First-principles data

Task: estimate the DFT-PBEsol result for CaCu2GaAl intermetallic in I-4m2.
Answer: elastic stiffness constant C33 115.9 GPa, elastic stiffness constant C44 40.38 GPa, unscreened plasma energy averaged over polarisation directions 6.613 eV, intraband plasma energy for polarisation parallel to the basal plane 7.040 eV, ω_p ∥ c 5.663 eV and product of resistivity and electron mean free path, averaged over directions 9.139 10⁻¹⁶ Ω m²